Calculations on Sr3CaO4 (space group Pm-3m) (+1% uniaxial strain along [001], other dimensions held) with HSE06+BSE yield an index of refraction at 589 nm (excitons included) of 2.042.
Calculations on K$_{3}$RbI$_{4}$ (space group Cmmm) with HSE06+BSE yield an index of refraction at 589 nm (excitons included) of 1.915.
With G0W0+BSE, we obtain for SrHfO$_{3}$ (space group Imma) (on the lattice of SrPtO3) an index of refraction at 589 nm (excitons included) of 2.102.
Calculations on CdGa$_{2}$SiO$_{6}$ (space group R3) with HSE06+BSE yield an index of refraction at 589 nm (excitons included) of 1.990.
Calculations on Sc$_{2}$InAlN$_{4}$ (space group R$\bar{3}$m) with HSE06+BSE yield an index of refraction at 589 nm (excitons included) of 2.845.
With HSE06+BSE, we obtain for AlGaN$_{2}$ (space group P3m1) (4 + 4 superlattice) an index of refraction at 589 nm (excitons included) of 2.230.
Calculations on GaAlO$_{3}$ (space group R3m) (at 1 GPa) with HSE06+BSE yield an index of refraction at 589 nm (excitons included) of 1.922.
Calculations on Ra$_{2}$SrBr$_{6}$ (space group P$\bar{6}$2m) with HSE06+BSE yield an index of refraction at 589 nm (excitons included) of 2.030.